{"formula": "hafnium tin oxide HfSnO4", "sg": "I4_1/amd, tetragonal", "case": "(101)-oriented surface, thickness t = 9.7 Å", "xc": "r2SCAN meta-GGA", "electron affinity χ [eV]": 4.02}
{"formula": "ordered InTe0.5Se0.5", "case": "two-dimensional crystal", "xc": "DFT (PBEsol)", "remark": "doubtful", "electron affinity χ [eV]": 4.19}
{"formula": "(010) ordered Mg0.25Cd0.25Zn0.5O surface", "sg": "Amm2, orthorhombic", "case": "thickness t = 7.9 Å", "xc": "DFT (PBEsol)", "electron affinity χ [eV]": 5.58}
{"formula": "MoSSe", "sg": "P-3m1, trigonal", "case": "two-dimensional crystal, 4-layer", "xc": "PBE+D3(BJ)", "electron affinity χ [eV]": 4.63}